Computed values

LaHfBiO6 in P312
functional: PBEsol
formation enthalpy: -2.5 eV atom⁻¹

CsCu4P3 in R-3m
functional: r2SCAN
electronic density of states near the Fermi level (within about 0.2 eV): 0.450 states/eV per atom

ordered TaGe0.5Si1.5 in Cm
functional: r2SCAN
electrical resistivity at 300 K: 10 uOhm cm
lab value: TaGe0.5Si1.5 (alloy, P6222): resistivity 73 μΩ cm (298 K)

BeCu2Cl4 in I-42m
functional: PET-OMat-S (machine-learned potential)
volume per atom: 21 Å³/atom

cobalt monoboride (CoB) in Pnma, +3% shear strain between [001] and [010]
functional: MACE-MPA-0 (machine-learned potential)
remark: without LO-TO splitting
maximum zone-center phonon frequency (no LO-TO splitting): 671 cm-1

YAl3O6 in R3, +2.25% uniaxial strain along [0001], other dimensions held
functional: r2SCAN
remark: without LO-TO splitting
maximum zone-center phonon frequency (no LO-TO splitting): 746 cm-1

L12 TiPd3
functional: HISS
electronic density of states near the Fermi level (within about 0.4 eV): 0.496 states/eV per atom

ordered Ba0.5Sr0.5CaZnTe3 in Amm2
functional: PBEsol
orientationally averaged effective hole mass (harmonic average): 0.317 mₑ
highest Γ-point phonon frequency of the simulation cell: 203.9 cm-1
ΔE_mix vs. Cmcm BaCaZnTe3 and Cmcm SrCaZnTe3: 1.795 meV/atom

Sc2MnNbO7 in Cm
functional: HSE06
formation enthalpy: -3.0 eV atom⁻¹

LiCuS in P63/mmc
functional: HSE06
remark: without LO-TO splitting
maximum zone-center phonon frequency (no LO-TO splitting): 360 cm-1

BaBi2S4 in R-3m
functional: mBEEF
orientationally averaged effective hole mass (harmonic average): 0.923 mₑ

CsMg4PAs2 in P4/mmm, at 3 GPa
functional: HSE06
calculated Eg: 1.7 eV

BaAg2HfS4 in I222
functional: DD-r2SCANH+SOC
calculated Eg: 2.0 eV

BiTaO4 in Pnc2
functional: sX-LDA
calculated Eg: 4.1 eV
lab value: BiTaO4 (phase not stated): band gap 2.6 eV

MnZnGe in I4/mmm
functional: vdW-DF-cx
net magnetization: 0.7 μB/atom

EuRhSi in P4/nmm
functional: r2SCAN
volume per atom: 21 Å³/atom

Er2BiTe in R-3m, at 1.5 GPa
functional: r2SCAN
remark: doubtful: the run may have ended in a false, metastable or unconverged electronic or spin state
net magnetization: 1.3 μB/atom

ZnSiF6 in R-3
functional: r2SCAN
lowest optical phonon frequency at Γ (imaginary shown as negative): 131.7 cm-1
one-third of the trace of the high-frequency dielectric tensor: 2.094
mean long-wavelength refractive index: 1.447
birefringence Δn (ne − no): 0.006

L11-ordered AuCu
functional: r2SCAN
remark: doubtful: two programs disagree under PBEsol
c-axis length: 12.60 Å

M'-type lutetium orthotantalate
functional: LDA
energy relative to the C2/c phase: -3.18 meV/atom

BaSr2CaTe4 in Cmmm
functional: PBEsol
one-third of the trace of the high-frequency dielectric tensor: 6.436
mean long-wavelength refractive index: 2.537

Zr2MoAu in P4/mmm
functional: PET-OMAD-S (machine-learned potential)
remark: without LO-TO splitting
maximum zone-center phonon frequency (no LO-TO splitting): 228 cm-1

ZnZr3 in Pmm2
functional: PBEsol
lowest optical phonon frequency at Γ (imaginary shown as negative): 20.92 cm-1

Ga4BAs5 in R3m, +0.5% uniaxial strain along [11-20]
functional: r2SCAN
c-axis length: 47.83 Å
crystallographic density Dx: 5.250 g/cm^3
mean nearest-neighbor separation: 2.334 Å
shortest Ga–neighbor distance in the first coordination shell: 2.411 Å
longest Ga bond length in the first coordination shell: 2.451 Å
average Poisson strain: -0.109 %